r²SCAN run on La2Sc3P4As [Imm2] finished: V/N = 22.9 Å³ per atom
PBEsol run on YCoIrGe2 [I-4m2] finished: V/N = 16.3 Å³ per atom